{"compound": "Na2ZnS2", "space_group": "Ibam", "method": "HSE", "computed min. direct gap [eV]": 3.63}